Computed values

formula; space group; method; remark; E_mix (ref. SnS2 and NbS2, both P-3m1) [meV atom⁻¹]
NbSnS4; #10; LDA (VWN); doubtful: it includes the strain energy of another functional's geometry; 79.86